First-principles data

- monoclinic HfO$_2$, $\mathrm{V_{O}}$-$\mathrm{V_{O}}$, O sites: CN = 4 to Hf, d$_{avg}$ = 2.20 Å, and CN = 4 to Hf, d$_{avg}$ = 2.20 Å, M = 1 μB (q = -1), 0 μB (q = -2): DD-r2SCAN (remark: the spin is unsure; a lower electronic state was found) transition level ε(2-/-) measured from the VBM 5.87 eV, transition level ε(2-/-) measured down from the CBM 0.71 eV
- HfZrO4 in Cmmm, W on Zr's site: r2SCAN with HSE06 band edges (remark: spin-orbit coupling matters here, and is left out; less sure for a partly filled d or f shell; a charge may not be stable; the carriers may be the host's own; the host's gap may be too narrow) transition level ε(3-/-) measured from the VBM 5.04 eV, transition level ε(3-/-) measured down from the CBM 0.26 eV
- cubic SrTiO3 in Pm-3m, Er on Sr's site: HSE06 + a hydrogenic model with r2SCAN's band mass (remark: the host's gap is unsure; this method missed its lab check; 4f levels left out) transition level ε(0/+) measured from the VBM 3.33 eV, donor ionization energy (0/+) 0.00 eV
- rutile SnO2 in P42/mnm, Pd on Sn's site, in its lowest form at each charge: HSE06 (remark: not checked against measurements) transition level ε(0/+) measured from the VBM 0.23 eV, d(E$_T$ − E$_V$)/dp, +1/0 level -3 meV/GPa, d(E$_C$ − E$_T$)/dp, +1/0 level 58 meV/GPa
- Si$_2$CN$_4$ in Aea2, No. 41, point defect $\mathrm{Gd_{C}}$: r2SCAN with HSE06 band edges (remark: the host's gap may be too narrow; this method missed its lab check; 4f levels left out) acceptor ionization energy (-/0) 2.77 eV, transition level ε(-/0) measured down from the CBM 3.00 eV
- Zn2SnO4 in P4122, As on O's site, on the 8d site with 3 Zn + 1 Sn neighbours at a mean 2.04 Å: r2SCAN with HSE06 band edges (remark: an unsure finite-size correction; the host's gap may be too narrow; this method missed its lab check) transition level ε(3+/5+) measured from the VBM 1.59 eV, transition level ε(3+/5+) measured down from the CBM 1.68 eV
- 3C-SiC in F$\bar{4}$3m, No. 216, point defect $\mathrm{Ag_{Si}}$, overall spin moment 2 μB when the defect charge is +1, 3 μB when it is 0: HSE06 transition level ε(0/+) measured from the VBM 0.39 eV, donor ionization energy (0/+) 1.84 eV
- corundum (Al$_2$O$_3$), point defect $\mathrm{Au_{Al}}$, overall spin moment 1 μB when the defect charge is -1, 0 μB when it is -2: HSE06 transition level ε(2-/-) measured from the VBM 4.11 eV, transition level ε(2-/-) measured down from the CBM 4.00 eV